First-principles data

Crystal & Symmetry & Theory & Result \\
\hline
Y2Ni3Zn14 & R-3m & DFT-r2SCAN & calculated density 7.55 g cm⁻³; decomposition energy ΔE$_d$ (compound minus competing phases) -38 meV/atom; cohesive energy (E$_{coh}$) 2.60 eV/atom; Fermi-level density of states 0.37 per eV per atom \\
Fe5 Li2 S8 & P2 & r2SCAN+rVV10 & enthalpy of formation -0.71 eV/atom \\
TlLaSe2 & R-3m & DFT-HSE06 & magnetic moment per atom 0.00 μ_B/atom \\
Li5BiI2 & R3m & r2SCAN+rVV10 & magnetic moment per atom 0.00 μ_B/atom \\